DFT results

According to DFT (r2SCAN), fcc-Al(111) with post-deposition-annealed O, 16.3 atoms/nm² placed at random (average of 2 samples, 111 Å² surface supercell) has a mean Al-O nearest-neighbour distance for bonds between added atoms and the substrate of 1.80 Å.